Computed values

Within RPBE on r2SCAN+rVV10 geometries, a shorted capacitor of wurtzite Al0.67Sc0.33N (0001) between Al(111) electrodes (8 cation planes thick, ordered alloy with zigzag chains of the rarer cation, fcc Al strained to fit the film, abrupt single-domain model, with 1/3 N removed for each outermost cation at its top interface, polarized toward the top interface) (remark: not checked against measurements; an electrode reconstructed; an electrode reconstructed in the reference capacitor; includes any change in the interface's reconstruction) is found to have an energy change from the stoichiometric interface (relative to N2 at 0 K, uncorrected) of 3.13 eV per N removed.